{"formula": "⅔ H + ⅓ Cl on Si(111) at +2.5% strain", "xc": "LDA", "grafting reaction energy [eV per site]": -0.240, "ionization energy I [eV]": 5.18, "electron affinity [eV]": 4.87}
{"formula": "C-polar (111) surface of zinc-blende SiC at −3% applied strain with CN at two-thirds of the sites and arsenic at the rest", "xc": "LDA", "grafting reaction energy [eV per site]": 0.349, "ionization energy I [eV]": 9.80, "electron affinity [eV]": 8.72}